First-principles data

Task: estimate the HSE06 hybrid DFT result for InSiO3(0001) surface (P-31m) (outermost layer In, subsurface 3 O, from the bulk band edges).
Answer: VBM depth below vacuum 6.4 eV

Task: estimate the HSE06 hybrid DFT result for Rb2GeS3(11-1) surface (C2/m) (outermost layer Rb, subsurface S, from the bulk band edges).
Answer: VBM depth below vacuum 5.2 eV

Q: What does r2SCAN meta-GGA give for the (210) surface of PtSnTe (P213) (ending in Sn over Pt, from the bulk band edges)?
A: The VBM depth below vacuum is 4.7 eV.

Task: estimate the HSE06 hybrid DFT result for the (010) surface of alpha-Mg2V2O7 (P21/c) (ending in O (out of MgO5) over V, O, MgO4 (out of MgO5) and Mg, from the bulk band edges).
Answer: VBM depth below vacuum 9.3 eV

Task: estimate the HSE06 hybrid DFT result for the (100) facet of malayaite (CaSnSiO5) (outermost layer O, subsurface O and CaSnSiO, from the bulk band edges).
Answer: VBM depth below vacuum 8.0 eV

Task: estimate the r2SCAN meta-GGA result for the (010) facet of calcium zirconium sulfide (Ca2ZrS4) (Pbam) (outermost layer Ca, subsurface S, from the bulk band edges).
Answer: VBM depth below vacuum 5.6 eV

Task: estimate the HSE06 hybrid DFT result for the (001) facet of hafnium zirconium oxide (Hf7ZrO16) (I-4m2) (outermost layer 4 O, subsurface Hf3Zr, from the bulk band edges).
Answer: VBM depth below vacuum 9.0 eV

Q: What does HSE06 hybrid DFT give for FePtSbO6(10-10) surface (P-31c) (outermost layer PtO2 (out of PtSbO4), subsurface SbO2 (out of PtSbO4) and Fe2O4, from the bulk band edges)?
A: The VBM depth below vacuum is 7.1 eV.